fcc Pd(001) surface, slab thickness = 13.6 Å by PW91 (remark: doubtful: it includes the strain energy of another functional's geometry) -> surface energy 1.5 J/m2; vs observed: Pd (fcc, Fm-3m): mean surface energy = 2.1 J/m²
RhPt in R-3m, (11-20) surface, 6.8 Å film by PET-OMAD-S (machine-learned potential) -> surface energy 2.4 J/m2
Si2CGe(11-20) surface in P3m1, trigonal, slab thickness = 3.4 Å by PBE+D3(BJ) (remark: doubtful: it includes the strain energy of another functional's geometry) -> surface energy 0.6 J/m2
Heusler VMn2Al in Fm-3m, (110) surface, 4.1 Å film by MACE-MPA-0 (machine-learned potential) -> surface energy 2.3 J/m2
Ca2NCl(11-20) surface in R-3m, rhombohedral, slab thickness = 5.4 Å by PBE (remark: doubtful: it includes the strain energy of another functional's geometry) -> surface energy 1.1 J/m2
ordered GaP0.4As0.6(100) surface in Imm2, orthorhombic, slab thickness = 5.9 Å by PBEsol -> surface energy 0.8 J/m2
FeCoB2 in Pmn21, (100) surface, 9.0 Å film by PBEsol (remark: doubtful: it includes the strain energy of another functional's geometry) -> surface energy 3.4 J/m2
hexagonal close-packed Re(10-11) surface, slab thickness = 10.5 Å by SevenNet-l3i5 (machine-learned potential) -> surface energy 2.5 J/m2